At the DFT (PBEsol) level, the (001) facet of Fe6Co (No. 139) (9.8-Å-thick slab) shows a mean distance to the nearest neighbour of 2.408 Å, a distance between the film's outermost nuclei of 8.393 Å and a shortest distance between two atoms of 2.398 Å.

According to DFT-LDA, a substitutional vanadium impurity at the Nb site in Ti3NbN (No. 166) (1-in-7 replacement) has a density of states within about 0.4 eV of the Fermi level of 0.731 states/eV per atom.

According to mBEEF, the (010) facet of PtNi3 (No. 12) (7.8-Å-thick slab) has a net magnetic moment of 0.73 μB/atom.

According to vdW-DF2, VPdS2 (P-6m2) has a density of states within about 0.4 eV of the Fermi level of 0.641 states/eV per atom.